DFT results

bare Ge(100), with buckled dimers (p(2×2)), Br atom (bonded to Ge of the surface; one of 2 alike) of reacted Br2 (split into 2 × Br (on Ge)), coverage 0.78 per nm² | r2SCAN+rVV10 (remark: other products may be lower) | bond length Br-Ge (to the surface) 2.34 Å | height above the adsorbate-free surface's top heavy atom 1.7 Å